## Cl substituting for Ni at the Σ3 (112)[1-10] symmetric tilt grain boundary in CsCl-type NiAl, 1.24 solute atoms per nm²
LAK + Landauer transport results
remark: the same calculation in r2SCAN missed its lab check on pure metals' clean boundaries; may not be converged
solute-induced increase in specific grain boundary resistance: 0.207 fΩ m²
areal resistance: 0.512 fΩ m²
R̄: 34.9 %
Landauer–Büttiker conductance per unit area: 0.6809 ×10¹⁵ S/m²

## Mo at the (20-21)[1-210] symmetric tilt grain boundary in hcp Ru, substituting for Ru, 4.18 solute atoms per nm²
PBEsol + Landauer transport results
remark: the same calculation in r2SCAN missed its lab check on pure metals' clean boundaries; may not be converged
solute-induced increase in specific grain boundary resistance: 0.102 fΩ m²
areal resistance: 0.574 fΩ m²
R̄: 46.2 %
Landauer–Büttiker conductance per unit area: 0.8048 ×10¹⁵ S/m²

## interstitial C at the Σ23 (5 -14 3)/(-5 -13 6) asymmetric GB of bcc Mo, θ = 40.5°, site ranked 43 of 82 from the most stable by a learned potential, 0.66 solute atoms per nm²
LAK + Landauer transport results
remark: the same calculation in r2SCAN missed its lab check on pure metals' clean boundaries
solute-induced increase in specific grain boundary resistance: 0.023 fΩ m²
areal resistance: 0.998 fΩ m²
mean electron reflection probability for incidence from the (5 -14 3) grain: 54.3 %
mean electron reflection probability for incidence from the (-5 -13 6) grain: 53.5 %
Landauer–Büttiker conductance per unit area: 0.5401 ×10¹⁵ S/m²

## substitutional P on Co sites at the Σ11 (113)[1-10] STGB in fluorite CoSi2, 2.13 solute atoms per nm²
LAK + Landauer transport results
remark: the same calculation in r2SCAN missed its lab check on pure metals' clean boundaries; may not be converged
solute-induced increase in specific grain boundary resistance: 0.080 fΩ m²
areal resistance: 2.15 fΩ m²
R̄: 63.1 %
Landauer–Büttiker conductance per unit area: 0.2939 ×10¹⁵ S/m²

## Ru at the Σ5 (001) twist grain boundary in fcc Cu, substituting for Cu, 1.56 solute atoms per nm²
PBEsol + Landauer transport results
remark: the same calculation in r2SCAN missed its lab check on pure metals' clean boundaries; what a magnetic solute adds depends strongly on the functional; the functionals differ on the solute's moment; may not be converged; its magnetic state is unsure
solute-induced increase in specific grain boundary resistance: 0.184 fΩ m²
areal resistance: 0.344 fΩ m²
R̄: 27.7 %
Landauer–Büttiker conductance per unit area: 0.8033 ×10¹⁵ S/m²

## F at the Σ3(112)[1-10] symmetric tilt GB in fcc Rh, substituting for Rh, 1.41 solute atoms per nm²
LAK + Landauer transport results
remark: the same calculation in r2SCAN missed its lab check on pure metals' clean boundaries; may not be converged
solute-induced increase in specific grain boundary resistance: 0.066 fΩ m²
areal resistance: 0.414 fΩ m²
R̄: 49.1 %
Landauer–Büttiker conductance per unit area: 1.187 ×10¹⁵ S/m²

## Al substituting for Sc at the Σ3 (112)[1-10] symmetric tilt grain boundary in L12 Al3Sc, 0.61 solute atoms per nm²
LAK + Landauer transport results
remark: the same calculation in r2SCAN missed its lab check on pure metals' clean boundaries; may not be converged
solute-induced increase in specific grain boundary resistance: 0.050 fΩ m²
areal resistance: 1.82 fΩ m²
R̄: 50.6 %
Landauer–Büttiker conductance per unit area: 0.2775 ×10¹⁵ S/m²

## S solutes at the symmetric Σ11 (113)[1-10] tilt boundary in fcc Ir, substituting for Ir, 2.72 solute atoms per nm²
LAK + Landauer transport results
remark: the same calculation in r2SCAN missed its lab check on pure metals' clean boundaries; may not be converged
solute-induced increase in specific grain boundary resistance: 0.153 fΩ m²
areal resistance: 0.451 fΩ m²
R̄: 47.5 %
Landauer–Büttiker conductance per unit area: 1.053 ×10¹⁵ S/m²

## nitrogen-containing Σ75 asymmetric boundary (3 -4 0)/(2 -11 10) (52.2° misorientation) in RuAl (CsCl type), lowest arrangement found, 3.0 solute atoms per nm²
LAK + Landauer transport results
remark: the same calculation in r2SCAN missed its lab check on pure metals' clean boundaries; the solute changed the boundary's structure; a lower structure may exist
solute-induced increase in specific grain boundary resistance: 0.388 fΩ m²
areal resistance: 1.80 fΩ m²
mean electron reflection probability for incidence from the (3 -4 0) grain: 70.9 %
mean electron reflection probability for incidence from the (2 -11 10) grain: 71.0 %
Landauer–Büttiker conductance per unit area: 0.3939 ×10¹⁵ S/m²

## solute chlorine at the asymmetric Σ75 (3 -4 0)/(2 -11 10) interface between two body-centred cubic tungsten grains misoriented by 52.2°, lowest arrangement found, 2.66 solute atoms per nm²
LAK + Landauer transport results
remark: the same calculation in r2SCAN missed its lab check on pure metals' clean boundaries; the solute changed the boundary's structure; may not be converged
solute-induced increase in specific grain boundary resistance: -0.021 fΩ m²
areal resistance: 1.98 fΩ m²
mean electron reflection probability for incidence from the (3 -4 0) grain: 58.6 %
mean electron reflection probability for incidence from the (2 -11 10) grain: 58.3 %
Landauer–Büttiker conductance per unit area: 0.2945 ×10¹⁵ S/m²

## H solutes at the symmetric Σ11 (113)[1-10] tilt boundary in fcc Al, interstitial, 7.56 solute atoms per nm²
LAK + Landauer transport results
remark: the same calculation in r2SCAN missed its lab check on pure metals' clean boundaries; may not be converged
solute-induced increase in specific grain boundary resistance: 0.094 fΩ m²
areal resistance: 0.455 fΩ m²
R̄: 39.1 %
Landauer–Büttiker conductance per unit area: 0.8596 ×10¹⁵ S/m²

## interstitial N at the θ-CuAl2 (101)[010] symmetric tilt grain boundary, 1.08 solute atoms per nm²
LAK + Landauer transport results
remark: the same calculation in r2SCAN missed its lab check on pure metals' clean boundaries; a lower structure of the clean boundary exists; may not be converged
solute-induced increase in specific grain boundary resistance: 0.064 fΩ m²
areal resistance: 0.741 fΩ m²
R̄: 41.5 %
Landauer–Büttiker conductance per unit area: 0.5602 ×10¹⁵ S/m²